DFT results

transition-state theory on optB88-vdW//r²SCAN+rVV10 gives Mo(C6H6)2 adsorbed on a full inhibitor layer of acetic acid (bound by AcOH → C2H3O* + O* + ½ H2; 3.9 per nm²), less one molecule per cell, on bare molybdenum(110) (1.54 nm² of surface per supercell) (remark: not checked against measurements; a structure isn't fully relaxed; with estimated vibrations) an Arrhenius parameter Ea of molecular desorption at 250 °C of 1.12 eV, a log10 of the rate constant for non-dissociative desorption in s⁻¹ at 150 °C of 3.0, a log10 of the rate constant for non-dissociative desorption in s⁻¹ at 250 °C of 5.6 and a log10 of the rate constant for non-dissociative desorption in s⁻¹ at 350 °C of 7.3. DD-PBE0 on HSE06 geometries gives the carbon–vacancy pair (CSi–VSi) in Si-I (charge +1, spin 1/2, about C3v symmetry, nucleus: Si with 4 Si at 2.35 to 2.41 Å, 3.75 Å from the atom with the most spin, mean of 6 alike) (remark: sensitive to the k-mesh) an atomic spin population (Voronoi partitioning) of 0.011 electrons. r²SCAN-D4//rev-vdW-DF2 predicts that solid Fe(C7H16N3)2(tmeda) (C7H16N3 has SMILES CC(C)[N-]N=NC(C)(C)C) (molecular crystal, space group C2/c, Z = 2 in the primitive cell) (remark: the same calculation in rev-vdW-DF2 missed its lab check on differences between like compounds) has a static-lattice sublimation energy of 129.3 kJ/mol, an estimated sublimation enthalpy ΔH_sub at 298 K (static ΔE_sub − 2RT) of 124.3 kJ/mol and a DFT-D4 dispersion term in the electronic sublimation energy of 88.9 kJ/mol. r²SCAN predicts that nickel in an interstitial position (Ni_i) in α-GaN (in the lowest-energy configuration along its migration path) (remark: a rival form or path lies close; the supercell may bias an open shell's anisotropy; not checked against measurements) has a minimum principal component of the elastic dipole tensor, charge state +2, Fermi level at the valence band maximum (positive for expansion) of 6.3 eV, a P2 (principal elastic dipole components ordered P1 ≤ P2 ≤ P3, positive = expansive), q = +2, EF = E_VBM of 16.1 eV and a largest principal value of the elastic dipole tensor in charge state +2 with the Fermi level at the VBM (positive for lattice expansion) of 16.1 eV. rev-vdW-DF2 predicts that atomic H adsorbed on θ-TaN(0001), with a full layer of NH in the places of the next N (θ = 1.12 nm⁻²) (remark: an idealized termination) has a d_min(H_ads-Ta_surf) of 1.77 Å. r²SCAN gives the MnP-type NiSi(010) / about 10 Å of melt-quenched TiN / MnP-type NiSi(010) junction (lowest total energy among 3 small samples, stack order bottom → top, close-packed rows aligned parallel) (remark: a learned potential made the glass) a q_Bader(N), interlayer average of -1.74 e and a q_Bader(Ti), interlayer average of 1.75 e. optB88-vdW//rev-vdW-DF2 gives CH2C(OH)CHCO* → CH2C(O)CHCO* + H* on Ni(111) (remark: not checked against measurements) a reaction energy for separately adsorbed reactants and products of -0.32 eV. ωB97M-V/C-PCM//B3LYP-D4 gives HF-induced Si–Si bond scission in the silicon model cluster Si(SiH3)F2–SiH3 in the aqueous phase (associative pathway, 2 additional explicit waters, etchant concentration 1 mol/L) (remark: this method missed its lab check) a G_rel of the reactant complex (RC) at 25 °C, with the infinitely separated reactants set to zero of 29.4 kJ/mol, a ΔG_TS1 referenced to the separate reactants (Si–F bond making and H transfer, T = 25 °C) of 40.4 kJ/mol, a free energy of the adduct intermediate relative to the isolated reactants at 25 °C of 43.9 kJ/mol, a Gibbs free energy of TS2 (Si–Si cleavage and H transfer) relative to the separated reactants at 25 °C of 107.9 kJ/mol and a Gibbs free energy of the product complex relative to the separated reactants at 25 °C of -98.9 kJ/mol. r²SCAN+rVV10 predicts that the band of the bend of OH bonded to two Hf (mixed with the skeletal bend at OH bonded to two Hf; symmetric Hf-O stretch of OH bonded to two Hf; the 5th highest in wavenumber of 5 such; 2 modes per cell) at the reacting site after the step O-H* + HfBr4 → O-HfBr3* + HBr on hydroxylated monoclinic HfO2(-111), with 2.3 terminal OH and 2.3 bridging OH per nm² (1.3 nm² cell) (remark: the product may have lower forms; less sure, as it couples to atoms that were held) has a portion of the band attributable to the stated motion of 40 %. rev-vdW-DF2 predicts that the reaction CH3CHC* → CH2CHC* + H* on Ru/Si-terminated CsCl-type RuSi(110) has a breaking C-H bond distance at the TS of 1.73 Å, an abs(ν_imag) at the TS, rigid slab of 777 1/cm, a total net Bader charge of the adsorbed species in the TS geometry of -1.08 e and a ZPE correction to the forward barrier of -0.20 eV. PBEsol on rescaled r²SCAN geometries gives an unsupported nanowire of diameter 0.45 nm with its axis along [110], made of Nb (Im-3m) (4 atoms per period) (remark: this method missed its lab check on elements' work functions; run without spin, though it may be magnetic) a work function of 3.67 eV. PBE0-D3(BJ)/SMD//B3LYP-D4 with no outer waters predicts that [Ge(OH)5]⁻ + HF = [GeF(OH)4]⁻ + H2O (aqueous) (remark: not checked against measurements, and ωB97M-V/SMD's mean absolute error on binding constants is 8.1 log units) has a base-10 logarithm of the equilibrium constant at 25 °C of 10.1. B3LYP-D4/C-PCM with no outer waters predicts that [Cu(C3H4N2)(OH)] (solvent: water) (linear, singlet, ligand bound by 1 ring N, protonated at ring N; ligand, in any protonation state: imidazole) has a r(Cu–N_ring) of 1.888 Å and a Cu–OH bond length of 1.845 Å. scalar-relativistic LDA predicts that an isolated pair of neutral Si and Sn atoms (lowest electronic state found, relative to the separate atoms) (remark: not checked against measurements) has an interaction potential at an internuclear distance of 0.7 Å of 466.5 eV, an interaction potential at an internuclear distance of 0.8 Å of 282.3 eV, an interaction potential at an internuclear distance of 0.9 Å of 172.0 eV, an interaction potential at an internuclear distance of 1 Å of 107.3 eV, an interaction potential at an internuclear distance of 1.1 Å of 68.65 eV and an interaction potential at an internuclear distance of 1.2 Å of 44.59 eV. B3LYP-D4/C-PCM with no outer waters predicts that [Cu(C2H7NO)(OH)] (solvent: water) (linear, singlet, ligand bound by 1 amine N, protonated at alcohol O; ligand, in any protonation state: ethanolamine) has a bond length d(Cu–N) to the amine donor of 1.930 Å and a Cu–OH bond length of 1.846 Å. LAK on r²SCAN geometries gives an H atom (neighbours Ga at 1.72 Å (which has 4 O), In at 1.97 Å (4 O); nearest O at 2.45 and 2.48 Å) at interstitial H (charge -1; as H on metal; nearest metals Ga at 1.7 Å, In at 2.0 Å, In at 2.7 Å, Ga at 3.1 Å and Ga at 3.1 Å) in amorphous InGaZnO4 (cooled at 270 K/ps) (remark: such values missed their lab check, which had only other elements; a learned potential made the glass; usually not the lowest form at this charge) a ²H C_Q of 0.075 MHz and a quadrupolar asymmetry of 0.06.